crystal  space group  case  method  remark  result  observed
zinc-blende SiC (110) surface  -  13.9 Å film with H-terminated surfaces  rSCAN  -  EA 3.25 eV  -
Ta2O5  Cmmm  (010) surface, 12.9 Å film  GGA-PBEsol  doubtful: it includes the strain energy of another functional's geometry  γ_surf 0.71 J m⁻²  -
HfTiGe2Si2 (100) surface  C2  film thickness 6.5 Å  PET-OMat-S (machine-learned potential)  -  γ_surf 1.48 J m⁻²  -
BaCa5  C2/m  -  r2SCAN+SOC  -  DOS within ~0.4 eV of EF 1.166 states/eV per atom  -
In2Ga2SSe3  P3m1  -  DFT-LDA  -  calculated widest DOS gap near the Fermi level EF 0.239 eV; calculated energy gap between occupied and unoccupied states 0.239 eV  -
Hg3S2Se  Cm  -  r2SCAN+D3(BJ)-ATM  -  ΔHf -0.25 eV per atom  -
Ti2TaNbAl12  Pmmm  neutral Al vacancy (site 6 of 6), 32-atom cell  r2SCAN meta-GGA  -  DOS within ~0.4 eV of EF 0.420 states/eV per atom  -
Zr3NbN4  Cmmm  neutral missing zirconium atom (VZr) (site 1 of 2), 32-site supercell  r2SCAN+rVV10  -  DOS within ~0.4 eV of EF 0.270 states/eV per atom  -
PbCd4Se5 (100) surface  Imm2  film thickness 4.4 Å  GGA-PBE  -  average nearest-neighbor distance 2.630 Å; film thickness measured between the outermost atomic centers 3.143 Å; shortest nearest-neighbor distance 2.597 Å  -
wurtzite GaN  P63mc  (10-10) surface, 11.0 Å film  GGA-PBEsol  -  ionization potential 5.75 eV  GaN (P63mc): ionisation energy 7.5 eV (p-type; sum of electron affinity and band gap)
9R-ZnS (11-20) surface  -  film thickness 3.8 Å  HSE06 hybrid DFT  -  EA 2.80 eV  ZnS (phase not stated): electron affinity 3.9 eV (300 K)
Pt2Ni  -  (0001) film, about 13 Å thick ({111} on the underlying cubic axes)  GGA-PBEsol  -  lattice parameter along the a axis 2.709 Å; average nearest-neighbor distance 2.574 Å; height difference Δz between the highest and lowest atoms 10.55 Å  -
MoAl2  P4/mmm  neutral Mo vacancy, 36-atom cell, Al-rich  r2SCAN meta-GGA  -  formation enthalpy 1.96 eV  -
Al2Ga4P2As3Sb  Cm  -  PET-MAD-S 1.6 (machine-learned potential)  -  bulk elastic modulus 68 GPa  -
Ta4CP3  Pm-3m  -  DFT-LDA  -  volume 14.3 Å³ per atom  -
VSSe  P6_3mc  -  DFT-LDA  -  DOS within ~0.2 eV of EF 0.786 states/eV per atom; spin polarization near the Fermi level -16.59 %; maximum atom-resolved spin moment 0.506 Bohr magnetons  -
CoNbO4 (110) surface  C2/m  film thickness 3.6 Å  PET-MAD-S 1.6 (machine-learned potential)  -  γ_surf 0.81 J m⁻²  -
Ga2SeS  -  sheet  HSE06@PBE  doubtful  EA 3.56 eV  -
NiSbSe  P213  (001) surface, 6.0 Å film  WC  -  DOS within ~0.2 eV of EF 0.742 states/eV per atom  -
CaMgC2N4  C2/m  -  GGA-PBEsol  -  direction-averaged hole mass mh (harmonic mean) 1.064 m_0; G_VRH 22.07 GPa; Young's modulus (Voigt–Reuss–Hill average) 61.04 GPa  -
4H-SnS2  P6_3mc  2D form, 2-layer  r2SCAN+D3(BJ)  -  ionization potential 7.04 eV  SnS2 (P-3m1): ionisation energy 6.44 eV (single crystal, 300 K, slight surface contamination, possible band bending, XPS)
Fe3Ni2  P4/mmm  Co substituting for Fe (site 3 of 4), 16.7% Co  GGA-PBEsol  -  DOS within ~0.4 eV of EF 0.959 states/eV per atom; spin polarization near the Fermi level -28.32 %; M_tot per cell 16.36 Bohr magnetons; maximum atom-resolved spin moment 2.504 Bohr magnetons  -
InAl2As3  I-4m2  -  DFT-LDA  -  volume 24.0 Å³ per atom  -
Ta2NbC3 (10-10) surface  P-3m1  film thickness 8.1 Å  GGA-PBE  -  DOS within ~0.2 eV of EF 0.358 states/eV per atom  -
FePtNi4  P3m1  Li substituting for Ni (next to 9 Ni and 3 Pt), 25% Li  GGA-PBEsol  -  DOS within ~0.4 eV of EF 0.932 states/eV per atom; spin polarization near the Fermi level -41.47 %; M_tot per cell 4.152 Bohr magnetons; maximum atom-resolved spin moment 2.516 Bohr magnetons  -
WTiSi2 (010) surface  P-6m2  film thickness 7.4 Å  GGA-PBE  -  DOS within ~0.2 eV of EF 0.821 states/eV per atom  -
Ta2NbCN2 (010) surface  Amm2  film thickness 13.8 Å  GGA-PBE  -  DOS within ~0.2 eV of EF 0.401 states/eV per atom  -
ZrTiSe4  P2/m  -  PBE+D2  -  DOS at EF 0.209 states/eV per atom  -
Li2TaNbO6  R3  -  DFT-LDA  -  lattice parameter along the a axis 5.078 Å; unit-cell parameter c 13.69 Å  -
TaNbCo6  Fm-3m  -  GGA-PBEsol  -  DOS within ~0.4 eV of EF 1.080 states/eV per atom  -
NbN (110) surface  I4_1md  film thickness 6.1 Å  GGA-PBEsol  -  ionization potential 3.00 eV  -
SnGe5Si2  P3m1  neutral missing germanium atom (VGe) (next to 3 Si and 1 Sn), 32-site supercell  r2SCAN meta-GGA  -  DOS within ~0.4 eV of EF 0.197 states/eV per atom  -